Calculations on the hydrogen–niobium complex (H_i–Nb_Hf) in monoclinic hafnium oxide (total magnetic moment 0 μB for q = +2 and 1 μB for q = +1, metastable configuration at q = +1) with HISS (remark: the pair isn't bound at some charges; the host also self-traps holes; such values missed their lab check) yield a vertical emission energy if radiative (hole capture at charge +1) of 2.94 eV and a vertical photoionization energy (hole release from charge +2) of 4.95 eV. Calculations on a free-standing (0001) film of 7 cation layers cut from wurtzite (P63mc) AlN (2×2 cell, with 3 × (OH⁻ added on the positive face and H⁺ added on the negative face), doped with 1 In for Al per 33 Å² cell, dopants in the outermost cation layer at the polarization's negative face) with PBEsol on r²SCAN+rVV10 geometries (remark: not checked against measurements) yield a solution energy (taking up wurtzite InN and giving off wurtzite AlN) of 0.633 eV per In. With HSE06, we obtain for the oxygen–lithium complex (ON–LiGa) in wurtzite gallium nitride in P6_3mc (net spin moment: 1 μB for charge 0, 0 μB for charge -1) (remark: from an extrapolated curve; such barriers missed their lab check, and real ones can be far lower) a Marcus capture barrier (electron capture at charge 0) of 1.10 eV, a classical capture barrier from the configuration-coordinate curves (hole capture at charge -1) of 0.01 eV and a Marcus capture barrier (hole capture at charge -1) of 0.00 eV. With r2SCAN, we obtain for cleavage on the (100) plane of AlSb in F-43m (remark: this method missed its lab check; the clean faces are a reconstruction, which may need heat to form; may depend on the slab's thickness; leaves out plastic flow and lattice trapping) a Griffith mode-I fracture toughness (lowest over the crack front's directions) of 0.38 MPa m^0.5 and a Griffith mode-I fracture toughness (highest over the crack front's directions) of 0.387 MPa m^0.5. With TASK, we obtain for H_i near the interfaces of the Hf0.5Zr0.5O2/SiO2/Si(001) stack (3.1 Å into the amorphous Hf0.5Zr0.5O2 from interface 2, the first interface of SiO2 with Hf0.5Zr0.5O2, bonded to 1 O at charge +1, bonded to 2 Hf + 1 Zr at charge -1) (remark: one site in one model; one charge is only metastable; the H stays a proton, with its electrons on the stack's own atoms; the same calculation in HSE06 missed its lab check) a transition level above valence band of Si (0/-1) of -0.58 eV. Calculations on Be on B's site next to C on B's site in h-BN in P63/mmc (at the measured lattice, charge -1, spin 1/2, about Cs symmetry, nucleus: N with 1 C at 1.42 Å and 2 B at 1.44 to 1.48 Å, 1.42 Å from the atom with the most spin) with HSE06 yield a net p spin on the atom (in its PAW sphere) of -0.014 electrons. Calculations on Co diffusion along the coincidence interface of Cu(111) with β-Si3N4(0001) (matched at 9:1 surface cells, rotated by 0°, Si3N4 strained by -0.3% and -0.3%) with PBEsol (remark: the same calculation in r2SCAN missed its lab check; an idealized interface) yield a migration barrier of the pair of substitutional Co and a vacancy on Cu sites (along [-101]) of 1.53 eV, a migration barrier of the pair of substitutional Co and a vacancy on Cu sites (along [1-21]) of 1.53 eV, a migration barrier of the Co interstitial or interstitialcy (along [-101]) of 2.15 eV and a migration barrier of the Co interstitial or interstitialcy (along [1-21]) of 2.15 eV. With PBEsol on r²SCAN geometries, we obtain for F on O's site (2.7 Å into the monoclinic HfO2(001) from the electrode's outer plane; nearest its centre are F at 0.0 Å, Hf at 2.1 Å and Hf at 2.1 Å) in a stack of monoclinic HfO2(001) between Ti3AlC(001) electrodes (remark: atoms' shifts narrowly missed their lab check; one small model of the interface; atoms move off their sites; the stack's own moments are left out) an initial-state Hf 4f binding-energy shift caused by the defect (one atom 3.6 Å from the defect's centre) of 0.00 eV, an initial-state Hf 4f binding-energy shift caused by the defect (one atom 3.7 Å from the defect's centre) of -0.16 eV, an initial-state O 1s binding-energy shift caused by the defect (one atom 3.7 Å from the defect's centre) of 0.05 eV and an initial-state Al 2p binding-energy shift caused by the defect (one atom 3.8 Å from the defect's centre) of 0.00 eV. Calculations on gaseous Se(NH2)(NHtBu)⁺ (doublet, cation of: amido(tert-butylamido)selenium) with ωB97X-D3(BJ) (remark: the ion is at best metastable) yield a shortest Se-N distance (center to ligand) of 1.766 Å, a longest Se-N distance (center to ligand) of 1.794 Å and a N-Se-N angle of 95 degrees. Calculations on a neutral Sn atom on Ga's site in clean GaAs(111)A-(2×2) surface (1.66 nm² slab cell) with RPBE//r²SCAN+rVV10 (remark: r2SCAN+rVV10 missed its lab check) yield a segregation energy from the fifth atomic layer to the top atomic layer (negative if favourable) of -0.79 eV and a segregation energy from the fifth atomic layer to the third atomic layer (negative if favourable) of -0.14 eV. Calculations on a Zn atom (bonded to 5 O at 1.94 to 2.15 Å) in amorphous oxide with a metal composition of In:Ga:Zn = 3:1:1 (undefected host, quenched structure no. 8) with r2SCAN (remark: such values missed their lab check; a learned potential made the glass) yield a quadrupole coupling C_Q of ⁶⁷Zn of 16.8 MHz and a field-gradient asymmetry η of 0.55. With PBEsol on HSE06 geometries, we obtain for the titanium–aluminum complex (TiMg–AlMg) in B1 magnesium oxide (charge 0, spin 3/2, about C2v symmetry, nucleus: O with 1 Al at 1.99 Å and 5 Mg at 2.09 to 2.22 Å, 4.63 Å from the atom with the most spin, mean of 2 alike) (remark: not a gapped ground state in this method) an isotropic ¹⁷O hyperfine coupling a of -7.22 MHz, an axial ¹⁷O hyperfine coupling b (A∥ = a + 2b) of -0.10 MHz, a quadrupole coupling eQVzz/h of ¹⁷O of -1.57 MHz and a net spin on the atom (in its Voronoi cell) of 0.004 electrons.